DFT results

formula; space group; case; theory; remark; result; experimental value
tetragonal Mg2CdZnTe4; P-4m2; +2% biaxial strain in the (110) plane; r²SCAN; -; "strain energy per atom 3.478 meV per atom; avg. in-plane stress (+ = tension) 0.833 GPa"; -
corundum-type indium sulfide; -; -; r2SCANh; -; calculated minimum direct band gap 1.858 eV; In2S3 (β, tetragonal, spinel type, I41/amd): smallest direct gap 2.03 eV
trigonal BaLaPt2Zn2; P-3m1; -; BLYP; -; K0 60 GPa; -
TiTa2Nb3; P4/mmm; +1.5% uniaxial strain along [110]; HSE; -; "density of states N(E) averaged over approximately EF ± 0.2 eV 1.401 states/eV per atom; strain energy per atom 1.350 meV per atom; longitudinal stress in uniaxial tension (+) or compression (−) 1.285 GPa"; -
monoclinic PBiO5; C2/c; -; GGA-PBEsol; -; volume per atom 13.9 Å³/atom; -
monoclinic Mg4ZnCdAs4; Cm; -; rev-vdW-DF2; doubtful: the gap is so narrow that the bands may be inverted; average electron effective mass 0.22 mₑ; -
tetragonal BeCdGe2Sb4; I-4; -; SevenNet-0 (machine-learned potential); without LO-TO splitting; highest phonon wavenumber at q = 0 (without LO–TO splitting) 376 cm-1; -
tetragonal Na2Ca2SbBi; P4mm; -; r²SCAN; without LO-TO splitting; highest phonon wavenumber at q = 0 (without LO–TO splitting) 209 cm-1; -
tetragonal tungsten digermanide; I4/mmm; +1% uniaxial strain along [110]; BLYP; -; "density of states N(E) averaged over approximately EF ± 0.2 eV 0.344 states/eV per atom; average vF 4.179 10⁵ m/s; strain energy per atom 1.477 meV per atom; longitudinal stress in uniaxial tension (+) or compression (−) 2.756 GPa"; -
RhZnCu4; F-43m; -; GGA-PBEsol; -; "lowest optical phonon frequency at Γ (imaginary shown as negative) 50.60 cm-1; λep 0.295; mean free path of electrons at 300 K 8.150 nm"; -
monoclinic niobium diphosphide; C2/m; +0.5% biaxial strain in the (001) plane; GGA-PBEsol; -; lowest optical phonon frequency at Γ (imaginary shown as negative) 162.8 cm-1; -
tetragonal Cs2SeF2Cl4; I4/mmm; +2.25% uniaxial strain along [110]; PET-MAD-S 1.6 (machine-learned potential); -; volume per atom 29.0 Å³/atom; -
Cs2PdS2; Immm; -; GGA-PBEsol; -; "transverse sound velocity vt of the polycrystalline aggregate 1.728 km s⁻¹; Debye temperature from elastic constants 189.3 K"; -
BaPdAu2; R-3m; -; r²SCAN; doubtful; "phonon resistivity ρph perpendicular to c at T = 300 K 18.14 μΩ·cm; ρph(300 K) along c 137.8 μΩ·cm; λep 0.589; mean free path of electrons at 300 K 5.854 nm"; -
rhombohedral Sb; R-3m; -1.5% biaxial strain in the (10-10) plane; HSE; -; lowest optical phonon frequency at Γ (imaginary shown as negative) 116.3 cm-1; -
hexagonal BaAu3Ga2; P6/mmm; -; GGA-PBEsol; -; "density of states N(E) averaged over approximately EF ± 0.2 eV 0.438 states/eV per atom; G_VRH 26.95 GPa; isotropic Young's modulus in the Voigt–Reuss–Hill (VRH) scheme 73.03 GPa; elastic modulus C11 104.4 GPa; elastic modulus C12 58.02 GPa; elastic modulus C13 78.53 GPa"; -